PBEsol on HSE06 geometries gives Al-site Tc in alpha-Al₂O₃ (R3̄c) (charge +1, spin 3/2, about C3 symmetry, nucleus: Al with 6 O at 1.84 to 1.99 Å, 3.56 Å from the atom with the most spin, mean of 3 alike) an e²qQ/h of ²⁷Al of 2.58 MHz and a Voronoi spin population of the atom of 0.006 electrons.